Compound	Space group	Case	Functional	Remark	Result
ceria (CeO2)	-	Ag interstitial	DD-RSH-CAM	this charge state isn't settled	nearest-neighbour distance d_NN of Ag (neighbour: O), charge +3 2.01 Å; nearest-neighbour distance d_NN of Ag (neighbour: O), charge +2 2.15 Å; nearest-neighbour distance d_NN of Ag (neighbour: O), charge +1 2.41 Å; nearest-neighbour distance d_NN of Ag (neighbour: O), charge 0 2.42 Å; nearest-neighbour distance d_NN of Ag (neighbour: O), charge -1 2.43 Å
rhombohedral LaAlO3	-	Ag interstitial	DD-RSH-CAM	-	nearest-neighbour distance d_NN of Ag (neighbour: O), charge +3 1.93 Å; nearest-neighbour distance d_NN of Ag (neighbour: O), charge +2 2.04 Å; nearest-neighbour distance d_NN of Ag (neighbour: O), charge +1 2.14 Å
HfZrO4	#65	Ag interstitial	DD-RSH-CAM	this charge state isn't settled	nearest-neighbour distance d_NN of Ag (neighbour: O), charge -4 2.19 Å; nearest-neighbour distance d_NN of Ag (neighbour: O), charge -5 2.21 Å